Simulation summary

1. V3S in P42/nbc: r²SCAN d_NN(V–S) 2.35 Å
2. antiperovskite Sc3AlC in Pm-3m, electrons: r2SCAN + SOC (remark: The undoped crystal's own electrons and holes change the coefficient by 10 μV/K or more up to 10²⁰ per cm³ at 300 K, up to 10²¹ at 600 K and up to 10²¹ at 900 K, and the second set's often at heavier doping and lower temperature too. Those values hang on the overlap, and on giving electrons and holes the same relaxation time. r2SCAN can close a real gap. HSE06 gives these bands no gap) Seebeck coefficient α for a doping density of 1e+18/cm³ at 300 K -33 uV/K, Seebeck coefficient α for a doping density of 1e+19/cm³ at 300 K -34 uV/K, Seebeck coefficient α for a doping density of 1e+20/cm³ at 300 K -41 uV/K, Seebeck coefficient α for a doping density of 1e+21/cm³ at 300 K -34 uV/K
3. monoclinic GdBO3 in C2/c: r²SCAN root-mean-square displacement of Gd along one axis at 0 K 0.030 Å, root-mean-square displacement of B along one axis at 0 K 0.049 Å, root-mean-square displacement of O along one axis at 0 K 0.052 Å
4. melilite-type Ba2MgGe2O7: r²SCAN mean linear thermal expansivity at 1000 K 10.1 ppm/°C, mean linear thermal expansivity at 1300 K 10.2 ppm/°C
5. rhombohedral FeScIn2O6 in R3: r2SCAN+U root-mean-square displacement of iron along the c axis at 298 K 0.068 Å, 298 K rms displacement ⟨u_⊥c²⟩^(1/2) of iron atoms 0.063 Å, root-mean-square displacement of scandium along the c axis at 298 K 0.067 Å, 298 K rms displacement ⟨u_⊥c²⟩^(1/2) of scandium atoms 0.064 Å, root-mean-square displacement of indium along the c axis at 298 K 0.068 Å, 298 K rms displacement ⟨u_⊥c²⟩^(1/2) of indium atoms 0.062 Å
6. tetragonal BiIn2Te4 in P4/nnc: r2SCAN and r2SCAN+rVV10 high-frequency dielectric constant ε_∞ 10.5, ε_ion 9.21, refractive index (RI) 3.23, linear birefringence 0.108, normal-incidence reflectance below the band gap 0.278, electronic dipole polarizability 45.8 Å³ per formula unit
7. rhombohedral ordered ZnTe0.5Se0.5 in R3m: r²SCAN (remark: signs depend on the cell's orientation) second-order nonlinear coefficient d33 52.2 pm/V, second-order nonlinear coefficient d22 -28.6 pm/V, second-order nonlinear coefficient d31 -18.3 pm/V
8. orthorhombic ZnMoTeO6 in P2_12_12: r2SCAN+rVV10 (remark: without LO-TO splitting) top zone-centre optical mode 975 cm-1